First-principles data

When an In atom (bonded to 5 O; 2.60 Å from the defect) at an O vacancy holding two H (charge +2; as one H on metal and a hydroxyl; the missing O was bonded to 4 In; nearest metals In at 2.1 Å, In at 2.3 Å, In at 2.3 Å, In at 2.7 Å and Zn at 3.7 Å) in amorphous In-Zn oxide (In:Zn = 2:1) is calculated with LAK on r2SCAN geometries (remark: such values missed their lab check, which had only other elements; a learned potential made the glass), the C_Q(¹¹⁵In) is 51 MHz.